r2SCAN gives a neutral missing Cu atom in Ba3Mg2Cu2Sb4 (space group P-3m1, #164) (44-atom supercell, elemental reference states) a formation enthalpy of 0.27 eV.
PBEsol gives a neutral O interstitial in MgTa3Fe8 (space group Cm) (36-atom cell, from the pure elements) (remark: doubtful: the cell isn't fully relaxed) a formation enthalpy of -1.13 eV.